First-principles data

LAK gives Pt6GeSi (P4/mmm, tetragonal) (pressure: 1.5 GPa) a D(E) averaged from about 0.2 eV below to about 0.2 eV above EF of 0.337 states/eV per atom.